First-principles data

Task: estimate the hybrid DFT (HSE06) result for a Na interstitial in monoclinic diarsenic triselenide.
Answer: nearest-neighbour Na–Se distance, charge state +1 2.80 Å

Q: What does DD-RSH-CAM give for a Na interstitial in wurtzite cadmium(II) selenide (No. 186)?
A: The nearest-neighbour Na–Se distance, charge state +1 is 2.86 Å.